DFT results

1. diamond cubic Si (Fd-3m), interstitial Ca, charge +1, spin 1/2, about C3v symmetry, nucleus: Si with 4 Si at 2.35 to 2.36 Å, 5.98 Å from the atom with the most spin, mean of 3 alike: DD-PBE0 on HSE06 geometries (remark: probably depends on the cell's size) atomic spin population (Voronoi partitioning) 0.006 electrons
2. α-quartz silica, vacancy-vacancy pair (VO–VO), charge +1, spin 1/2, about C1 symmetry, nucleus: Si with 2 O at 1.64 Å and 1 Si at 2.41 Å, with the most spin: r²SCAN on HSE06 geometries (remark: this charge is never the stable one) atomic spin population (Voronoi partitioning) 0.648 electrons